{"formula": "MnFePdNi", "sg": "P3m1, trigonal", "case": "Pt atom occupying a Ni lattice site, 11.1% Pt-doped", "xc": "PBEsol", "remark": "doubtful", "lattice constant a [Å]": 2.572, "lattice constant c [Å]": 8.184, "mean distance from the doped site to its 12 nearest neighbours [Å]": 2.604, "change in volume per atom [%]": 1.349}
{"formula": "Au2Ag7", "sg": "P-31m", "case": "Pt substituting for Ag (next to 10 Ag and 2 Au), 1 in 21", "xc": "HSE12s", "remark": "doubtful", "density of states within about 0.4 eV of the Fermi level [states/eV per atom]": 0.221}